optB88-vdW gives Ni5AuSn2 intermetallic (Amm2, no. 38) (remark: doubtful: it includes the strain energy of another functional's geometry) a formation energy of 0.0 eV/atom.
PET-OMat-S (machine-learned potential) predicts that alpha-TiAu (remark: without LO-TO splitting) has a top zone-centre optical mode of 276 cm^-1.